Computed values

fluorinated α-Al2O3(0001) with 15.3×10¹⁴ bridging F/cm², after adsorbing 4.4×10¹⁴ HF/cm², simulation cell with a 1.37 nm² cross-section parallel to the surface | rev-vdW-DF2//r²SCAN+rVV10 (remark: a rebuilt layer, which a real surface needn't reach) | shift of the vacuum level from the unmodified surface (against the potential deep in the slab): -0.31 eV
(0001)-oriented GaN with NH2 (θ = 0.75) and NH3 (θ = 0.25) on separate top Ga atoms, after F-for-NH2 substitution at an areal density of 2.9 × 10¹⁴ cm⁻², simulation cell with a 1.05 nm² cross-section parallel to the surface | r²SCAN+rVV10 (remark: the polar slab has an unscreened field) | shift of the vacuum level from the unmodified surface (against the potential deep in the slab): 0.47 eV